First-principles data

At the PBEsol level, orthorhombic Nb-Mo-Pt-Cu compound NbMo5PtCu (Pmm2, #25) (remark: without LO-TO splitting) shows a highest phonon wavenumber at q = 0 (without LO–TO splitting) of 305 1/cm.
At the PBEsol level, Au2CuSbSe4 (I-42m) (at 1.5 GPa) (remark: without LO-TO splitting) shows a highest phonon wavenumber at q = 0 (without LO–TO splitting) of 210 1/cm.
At the PBEsol level, tetragonal Ta-Pd compound Ta5Pd2 (I4/mmm, #139) (ε_biax = +2.4% in the (001) plane) (remark: without LO-TO splitting) shows a highest phonon wavenumber at q = 0 (without LO–TO splitting) of 184 1/cm.
According to PBEsol, YNiGa2Al4 (P4/mmm) (remark: without LO-TO splitting) has a highest phonon wavenumber at q = 0 (without LO–TO splitting) of 361 1/cm.